When orthorhombic TiSi3C4 (Amm2) is calculated with mBEEF, the conduction-band effective mass is 0.56 m₀.
We ran DFT (PBEsol) on monoclinic Hf3N4 (hafnium(IV) nitride) (C2/m) ((001) in-plane biaxial strain of -2.25%) and found that its elastic strain energy is 17.48 meV/atom and its mean biaxial stress (tension positive) is -9.870 GPa.